Simulation summary

TiN(100) (clean surface), reaction Mo(cht)(CO)3 → Mo(cht)(CO)2* + CO* (Mo(cht)(CO)3 = tricarbonyl(cycloheptatriene)molybdenum) at a full inhibitor layer of butylphosphonic acid (bound by BuPO3H2 → PC4H10O3* + ½ H2; 5.6 per nm²), less one molecule per cell,, 1.78 nm² cell, gas at 10 Pa / transition-state theory on r2SCAN+rVV10 (remark: not checked against measurements; a surface atom is drawn up, over an unknown barrier; from a constrained structure, not a true saddle; its electronic state is in doubt; the final products' energy is unknown; with estimated vibrations) / log10 of the net rate per site in s⁻¹, ignoring competing reactions (150 °C) -94.7 / log10 of the net rate per site in s⁻¹, ignoring competing reactions (250 °C) -77.2 / log10 of the net rate per site in s⁻¹, ignoring competing reactions (350 °C) -65.3
amorphous In-Ga-Zn oxide (In:Ga:Zn = 3:1:2), O atom (bonded to 1 In, 1 Ga and 1 Zn; 3.66 Å from the defect) at interstitial H (charge -1; as H on metal; nearest metals Zn at 1.6 Å, In at 2.1 Å, Zn at 2.6 Å, Zn at 2.7 Å and Zn at 3.1 Å) / LAK on r2SCAN geometries (remark: such values missed their lab check; a learned potential made the glass; usually not the lowest form at this charge) / quadrupole coupling C_Q of ¹⁷O 4.83 MHz